Simulation summary

reaction Ir(EtCp)(chd)* → Ir(cyclo[CH2CHCHCHCHCH])(EtCp)* + H* on Ir(111) precovered with 5.6 NH per nm², 1.61 nm² cell, chd: 1,3-cyclohexadiene by RPBE//rev-vdW-DF2 (remark: the layer rearranges into a lower form than its reference; counts from the reactant's rearranged layer; the search may have missed a lower arrangement of the layer; the reactant is unbound in this method, so this means little) → forward activation barrier from the adsorbed reactant 1.44 eV
SiCl₄* → SiCl₃* + Cl* on Rh(100) by optB88-vdW//rev-vdW-DF2 (remark: the same calculation in rev-vdW-DF2 missed its lab check; the saddle is mainly another motion than the bond's breaking; further bonds break past the saddle) → forward activation barrier from the adsorbed reactant 0.13 eV, energy of the activated complex relative to the reactant in the gas phase -0.58 eV